Calculated properties

At the scalar-relativistic r2SCAN level, an isolated system of one neutral iron atom and one neutral silver atom (lowest electronic state found, spin-unrestricted) shows an expectation value of the total spin-squared operator S² at r = 0.7 Å of 3.75, an expectation value of the total spin-squared operator S² at r = 0.8 Å of 3.76, an expectation value of the total spin-squared operator S² at r = 0.9 Å of 3.76, an expectation value of the total spin-squared operator S² at r = 1 Å of 3.76, an expectation value of the total spin-squared operator S² at r = 1.1 Å of 3.76 and an expectation value of the total spin-squared operator S² at r = 1.2 Å of 3.76.
According to ωB97M-V/SMD//B3LYP-D4, the third intermediate in the aqueous cleavage of the Si-N bond of Si(NH2)2F-NHSiH3 (a cluster model of silicon nitride) by two HF (3 further explicit waters, etchant at 1 mol/L, its parts already together, associative path; at this point: adduct) has a Wiberg bond index (WBI) for the Si-N bond to the departing group of 0.62, an IAO charge on the central Si atom of 1.88 e and an IAO atomic charge on the departing N atom of -1.18 e.